Simulation summary

PBEsol run on MnAu6Li in C2/m finished: mean Li-site bond distance (CN = 12) = 2.832 angstrom
r2SCAN run on AgCuLi₆Fe₂ in Cm, no. 8 finished: mean Li-site bond distance (CN = 12) = 2.813 angstrom